At the ωB97X-D3(BJ) level, gaseous MgF(NH2) (name: amidofluoromagnesium) shows a distance between the magnesium and fluorine atoms of 1.763 angstrom, a distance between the magnesium and nitrogen atoms of 1.880 angstrom and an angle between the Mg–F and Mg–N bonds of 180 degrees. At the HSE06 on r2SCAN geometries level, a Zn atom (neighbours O at 1.81, 1.86 and 1.98 Å; nearest metal Zn at 2.86 Å; 2.28 Å from the defect) at an O vacancy (charge +2; the missing O was bonded to 1 In and 3 Zn; nearest metals Zn at 2.0 Å, Zn at 2.0 Å, Zn at 2.3 Å, In at 2.7 Å and In at 3.3 Å) in indium zinc oxide (amorphous, 2 In per 1 Zn) (remark: such values missed their lab check; a learned potential made the glass) shows a ⁶⁷Zn quadrupolar coupling constant C_Q of 52.2 MHz and an asymmetry parameter of the nuclear quadrupole interaction of 0.84. At the RPBE//rev-vdW-DF2 level, acetylacetone (Hacac) adsorbed on the Ru(10-11) surface (Hacac: acetylacetone (enol)) (remark: the same calculation in rev-vdW-DF2 missed its lab check) shows an adsorption energy (negative values indicate binding) of -0.17 eV and a formation energy relative to CH4(g), H2O(g) and H2(g) of 5.95 eV. According to r2SCAN+rVV10, wurtzite GaN with Li on 4.17% of the cation sites and Hf on 8.33% of the cation sites (stress-free, one quasi-random Ga42Hf4Li2N48 cell) has a density ρ of 6.453 g/cc, an effective polar phonon frequency perpendicular to the c axis of 542 cm-1 and an effective IR-active phonon frequency for E ∥ c of 506 cm-1. At the ωB97M-V/SMD//B3LYP-D4 with no outer waters level, the aqueous conversion of [Ti(C4H4O6)(OH)2(H2O)2] (distorted octahedral, singlet, ligand bound by 1 alcohol O and 1 carboxyl O, protonated at alcohol O and carboxyl O) to [Ti(C4H4O6)(OH)2(H2O)] (octahedral, singlet, ligand bound by 1 alcohol OH and 2 carboxyl O, protonated at alcohol O and coordinated alcohol O) (balanced by liquid water; ligand, in any protonation state: L-tartrate) (remark: not checked against measurements) shows a standard-state Gibbs free energy change (25 °C) of 7.8 kJ/mol. At the LAK on r2SCAN geometries level, an In atom (bonded to 5 O; 3.83 Å from the defect) at an O vacancy holding one H (charge +1; as H on metal; the missing O was bonded to 1 In and 2 Ga; nearest metals Ga at 1.8 Å, In at 1.9 Å, Ga at 2.2 Å, Ga at 3.6 Å and Ga at 3.7 Å) in amorphous multicomponent oxide with In, Ga and Zn cations in a mole ratio of 1:2:1 (remark: such values missed their lab check, which had only other elements; a learned potential made the glass; includes a lasting rearrangement of the glass) shows a ¹¹⁵In quadrupolar coupling constant C_Q of -177 MHz. According to transition-state theory on r2SCAN+rVV10, the reaction Ta(NtBu)(NMe2)3 → TaC10H27N4* (in which the surface's N-Si bond parts; Ta(NtBu)(NMe2)3 = (tert-butylimido)tris(dimethylamido)tantalum) on amorphous Si3N4 with surface densities of 4.3 NH2 and 4.3 NH per nm² (1.16 nm² supercell, gas pressure 10 Pa) (remark: this method missed its lab check on sticking probabilities; crowded by its periodic images; its edge-sharing tetrahedra may be unusually reactive; one patch of a glass that a learned potential made; the slab has a lower form; with estimated vibrations) has a log10 of the first-order pre-exponential factor for reaction of the adsorbed species in s⁻¹ at 250 °C of 11.1 and a log10 of the rate constant from the adsorbed state in s⁻¹ at 250 °C of -0.4. At the r²SCAN level, the point defect As_N in sinoite (disilicon dinitride oxide) (remark: this charge state isn't settled) shows a Bader charge of the As atom in charge state -3 of -1.52 e.